Calculated properties

PbGe3 (P3m1, trigonal), lattice parameters set to SnGe3 values by DFT (r2SCAN) -> ⟨dNN⟩ 2.509 Å, mean distance d_avg of the 4 nearest atoms from the Pb site 2.819 Å
TiTaSi3C5 (Cm, monoclinic), uniaxially strained by +2% along [001], zero transverse strain by DFT (r2SCAN) -> ⟨dNN⟩ 1.931 Å, minimum first-shell distance around Ta 2.071 Å, largest Ta–ligand distance in the first coordination shell 2.094 Å
NbWSeTe3 (P3m1, trigonal), +0.75% shear deformation between [1-100] and [11-20] by r²SCAN+rVV10 -> ⟨dNN⟩ 2.715 Å, minimum first-shell distance around W 2.587 Å, largest W–ligand distance in the first coordination shell 2.729 Å
ReNi5Al (P4/mmm), on the lattice of MnNi5Al by DFT (PBEsol) -> ⟨dNN⟩ 2.408 Å, mean distance d_avg of the 12 nearest atoms from the Re site 2.472 Å
Be2SrNa2F8 (R-3m, rhombohedral), +2.4% shear deformation between [11-20] and [1-100] by hybrid DFT (HSE06) -> ⟨dNN⟩ 1.751 Å, minimum first-shell distance around Na 2.368 Å, largest Na–ligand distance in the first coordination shell 3.068 Å
FeRhSr2Ge2 (P-4m2, tetragonal), lattice parameters set to Sr2RhFeSi2 values by DFT (PBEsol) -> ⟨dNN⟩ 2.655 Å, mean distance d_avg of the 4 nearest atoms from the Ge site 2.408 Å
ordered Cd0.25Hg0.75Te (Pmn2_1, orthorhombic), -2.25% biaxial (001) strain at constant perpendicular cell length by DFT (r2SCAN) -> ⟨dNN⟩ 2.801 Å, minimum first-shell distance around Te 2.797 Å, largest Te–ligand distance in the first coordination shell 2.811 Å
CuAg2NiO4 (P2/m, monoclinic), +1% biaxial (001) strain at constant perpendicular cell length by DFT (r2SCAN) -> ⟨dNN⟩ 1.975 Å, minimum first-shell distance around Ag 2.073 Å, largest Ag–ligand distance in the first coordination shell 2.094 Å
ZrSn2S6 (P-3m1), on the lattice of ZrSn2Se6 by r²SCAN+D3(BJ) -> ⟨dNN⟩ 2.611 Å, mean distance d_avg of the 3 nearest atoms from the S site 2.611 Å
Mg2Y6N (Fm-3m), -2.4% biaxial strain in the (001) plane, other dimensions held by DFT (r2SCAN) -> ⟨dNN⟩ 2.605 Å, minimum first-shell distance around Y 2.366 Å, largest Y–ligand distance in the first coordination shell 2.391 Å
Lu3O (P63/mcm), +1.6% biaxial strain in the (10-10) plane, other dimensions held by DFT (r2SCAN) -> ⟨dNN⟩ 2.378 Å, minimum first-shell distance around Lu 2.370 Å, largest Lu–ligand distance in the first coordination shell 2.402 Å
SnMnNa2Se4 (I-4, tetragonal), uniaxially strained by +2.4% along [001], zero transverse strain by DFT (PBEsol) -> ⟨dNN⟩ 2.600 Å, minimum first-shell distance around Se 2.473 Å, largest Se–ligand distance in the first coordination shell 3.004 Å
Pb4CdSe5 (I4/mmm, tetragonal), lattice parameters set to CdSn4Se5 values by DFT (PBEsol) -> ⟨dNN⟩ 2.859 Å, mean distance d_avg of the 6 nearest atoms from the Pb site 2.966 Å
SrPbMgH6 (P3m1), +1.2% shear strain between [0001] and [1-100] by hybrid DFT (HSE06) -> ⟨dNN⟩ 2.047 Å, minimum first-shell distance around Mg 1.885 Å, largest Mg–ligand distance in the first coordination shell 2.109 Å
TlGeBiI6 (P312, trigonal), lattice parameters set to CsGeBiI6 values by hybrid DFT (HSE06) -> ⟨dNN⟩ 3.141 Å, mean distance d_avg of the 6 nearest atoms from the Tl site 3.851 Å
Cu3AsTe4 (I-42m), +3% shear strain between [110] and [001] by DFT (r2SCAN) -> ⟨dNN⟩ 2.554 Å, minimum first-shell distance around As 2.675 Å, largest As–ligand distance in the first coordination shell 2.720 Å